r²SCAN+rVV10 predicts that an m-HfO2 (010) slab in vacuum (P21/c, 5 cation layers) (clean slab) (remark: not checked against measurements) has an average bond length in cation layer 1 from the surface (averaged over both surfaces) of 2.078 Å, an average bond length in cation layer 2 from the surface (averaged over both surfaces) of 2.125 Å and an average bond length in cation layer 3 from the surface (averaged over both surfaces) of 2.120 Å.
r²SCAN+rVV10 predicts that a free-standing Hf0.5Zr0.5O2 slab (parent phase: polar orthorhombic Pca21, orientation: (101), cation layers: 8) (polarization along c, alternating Hf and Zr planes, 1×2 supercell, 1 O²⁻ moved from the negative to the positive surface per 74 Å² cell) (remark: not checked against measurements) has a mean nearest-neighbor cation–anion distance in cation layer 1 from the polarization's positive face of 2.046 Å, a mean nearest-neighbor cation–anion distance in cation layer 2 from the polarization's positive face of 2.126 Å, a mean nearest-neighbor cation–anion distance in cation layer 3 from the polarization's positive face of 2.139 Å, a mean nearest-neighbor cation–anion distance in cation layer 4 from the polarization's positive face of 2.139 Å, a mean nearest-neighbor cation–anion distance in cation layer 5 from the polarization's positive face of 2.141 Å and a mean nearest-neighbor cation–anion distance in cation layer 6 from the polarization's positive face of 2.139 Å.